First-principles data

At the r2SCAN+U level, LiMgTiOsO6 (R3) shows a mean atomic volume of 10 Å³ per atom.

At the DFT-PBE level, Ba5Sb3H (P63/mcm) shows a mean atomic volume of 38 Å³ per atom.